MS1 run on orthorhombic GaAlSn₆N₂ [Amm2, orthorhombic] (remark: doubtful: it includes the strain energy of another functional's geometry) finished: formation energy per atom = 0.4 eV per atom
r2SCAN meta-GGA run on monoclinic Sn₃Rh₇ [C2/m, monoclinic] finished: formation energy per atom = -0.3 eV per atom
MACE-MPA-0 (machine-learned potential) run on orthorhombic ZnSiSbAs [I2₁2₁2₁, orthorhombic] finished: formation energy per atom = -0.1 eV per atom
SevenNet-0 (machine-learned potential) run on orthorhombic MgSnPbSe₃ [Imm2, orthorhombic] finished: formation energy per atom = -0.7 eV per atom
HSE06 hybrid DFT run on Mg2HfGeO6 [R3], R3 order with 23% unlike pairs finished: formation energy per atom = -2.7 eV per atom
PET-OMat-S (machine-learned potential) run on tetragonal Cu₃SbTe₄ [I4̄2m, tetragonal] finished: formation energy per atom = -0.1 eV per atom
mBEEF run on hexagonal Sn₂GeSi [P6̄m2, hexagonal] (remark: doubtful: it includes the strain energy of another functional's geometry) finished: formation energy per atom = 0.1 eV per atom
DFT (PBEsol) run on trigonal WMnBaO₆ [P312, trigonal] finished: formation energy per atom = -2.4 eV per atom
HSE06 hybrid DFT run on tetragonal Mn₂CeBaO₆ [P4/mmm, tetragonal] (remark: doubtful: the cell isn't fully relaxed) finished: formation energy per atom = -2.6 eV per atom
PET-OMAD-S+D3(BJ) (machine-learned potential) run on monoclinic Sc₄Sb₂Se₉ [Cm, monoclinic] finished: formation energy per atom = -1.2 eV per atom
DFT-LDA run on rhombohedral Hg₃CdS₄ [R3m, rhombohedral] (remark: doubtful: it includes the strain energy of another functional's geometry) finished: formation energy per atom = -0.3 eV per atom
r2SCAN meta-GGA run on trigonal HfGeSi₂O₈ [P3, trigonal] finished: formation energy per atom = -2.8 eV per atom
r2SCAN meta-GGA run on orthorhombic Sc₄CaSrO₈ [Amm2, orthorhombic] finished: formation energy per atom = -3.7 eV per atom
HSE06 hybrid DFT run on Sc2TeSe [P4/mmm] finished: formation energy per atom = -1.4 eV per atom
r2SCAN meta-GGA run on tetragonal Hf₂SiGeO₈ [I4̄m2, tetragonal] finished: formation energy per atom = -3.2 eV per atom
optB88-vdW run on tetragonal TiAlCuSe₄ [I4̄, tetragonal] finished: formation energy per atom = -0.8 eV per atom
r2SCAN meta-GGA run on HfGa2 [Cmcm] finished: formation energy per atom = -0.4 eV per atom
DFT (PBEsol) run on monoclinic In₂CdCu₂Se₅ [Cm, monoclinic] finished: formation energy per atom = -0.4 eV per atom
HSE06 hybrid DFT run on tetragonal Pt₅CoSi₃ [I4̄m2, tetragonal] finished: formation energy per atom = -0.7 eV per atom
vdW-DF2 run on trigonal Ga₂BiScO₆ [P3̄, trigonal] (remark: doubtful: it includes the strain energy of another functional's geometry) finished: formation energy per atom = -2.2 eV per atom
r2SCAN+D3(BJ)-ATM run on monoclinic C₇H₄BrNSe [P2₁, monoclinic] finished: formation energy per atom = 0.1 eV per atom
AM05 run on LaAu2SbAs [P4/nmm] (remark: doubtful: it includes the strain energy of another functional's geometry) finished: formation energy per atom = -0.6 eV per atom
rVV10 run on C10H4F2O2Te [Pnma] finished: formation energy per atom = -0.3 eV per atom
rVV10 run on HfWSeTe3 [Pm] finished: formation energy per atom = -0.3 eV per atom